DFT results

Calculations on 4H-Ge (P63/mmc) with the study of doping limits (r2SCAN, against HSE06's band edges) yield a n-type doping limit below the conduction-band bottom of -0.57 eV, a p-type doping limit above the valence-band top of -1.66 eV and a lower doping limit of -1.66 eV.
With the study of doping limits (r2SCAN, against HSE06's band edges), we obtain for VBO4 (I-4) a n-type doping limit below the conduction-band bottom of 0.38 eV.
Calculations on Cd8Te7S (F-43m) with the study of doping limits (r2SCAN, against HSE06's band edges) yield a n-type doping limit below the conduction-band bottom of -0.64 eV, a p-type doping limit above the valence-band top of -0.22 eV and a lower doping limit of -0.64 eV.
With the study of doping limits (r2SCAN, against HSE06's band edges), we obtain for chalcopyrite As2SnZn a n-type doping limit below the conduction-band bottom of -0.40 eV and a p-type doping limit above the valence-band top of -0.25 eV.
Calculations on zinc-blende GaN with the study of doping limits (r2SCAN, against HSE06's band edges) yield a n-type doping limit below the conduction-band bottom of -1.51 eV and a p-type doping limit above the valence-band top of 0.10 eV.
With the study of doping limits (r2SCAN+rVV10, against HSE06's band edges), we obtain for monoclinic Cu2Hg3S4 (C2/c) a n-type doping limit below the conduction-band bottom of 0.14 eV, a p-type doping limit above the valence-band top of 0.01 eV and a higher doping limit of 0.14 eV.
Calculations on Pb3TeSe2 (P-3m1) with the study of doping limits (r2SCAN+rVV10, against HSE06's band edges) yield a n-type doping limit below the conduction-band bottom of -0.21 eV and a p-type doping limit above the valence-band top of -0.39 eV.
With the study of doping limits (r2SCAN, against HSE06's band edges), we obtain for hexagonal CdS a n-type doping limit below the conduction-band bottom of -0.90 eV, a p-type doping limit above the valence-band top of -0.06 eV and a higher doping limit of -0.06 eV.
Calculations on tetragonal Ag2AlGaTe4 (I-4) with the study of doping limits (r2SCAN, against HSE06's band edges) yield a n-type doping limit below the conduction-band bottom of 0.58 eV and a p-type doping limit above the valence-band top of -0.26 eV.
With the study of doping limits (r2SCAN+rVV10, against HSE06's band edges), we obtain for monoclinic Mg2S3Zn (Cc) a n-type doping limit below the conduction-band bottom of 0.18 eV and a p-type doping limit above the valence-band top of 0.26 eV.
With the study of doping limits (r2SCAN, against HSE06's band edges), we obtain for hexagonal GaInS3 (P61) a n-type doping limit below the conduction-band bottom of 0.01 eV, a p-type doping limit above the valence-band top of 0.84 eV and a lower doping limit of 0.01 eV.
Calculations on tetragonal Ca2Cd3Se5 (I-4m2) with the study of doping limits (r2SCAN+rVV10, against HSE06's band edges) yield a n-type doping limit below the conduction-band bottom of -0.28 eV, a p-type doping limit above the valence-band top of 0.34 eV and a higher doping limit of 0.34 eV.
Calculations on tetragonal Ag2CuS4Sb (I-4) with the study of doping limits (r2SCAN+rVV10, against HSE06's band edges) yield a n-type doping limit below the conduction-band bottom of 0.04 eV and a p-type doping limit above the valence-band top of -0.43 eV.
With the study of doping limits (r2SCAN, against HSE06's band edges), we obtain for tetragonal Al2GeSe (I-42d) a n-type doping limit below the conduction-band bottom of 0.29 eV, a p-type doping limit above the valence-band top of 0.37 eV and a lower doping limit of 0.29 eV.
Calculations on tetragonal Ga2PSb (I-42d) with the study of doping limits (r2SCAN, against HSE06's band edges) yield a n-type doping limit below the conduction-band bottom of 0.08 eV, a p-type doping limit above the valence-band top of -0.76 eV and a lower doping limit of -0.76 eV.
With the study of doping limits (r2SCAN, against HSE06's band edges), we obtain for monoclinic NaSn2 (C2/m) a n-type doping limit below the conduction-band bottom of -0.33 eV and a p-type doping limit above the valence-band top of -0.23 eV.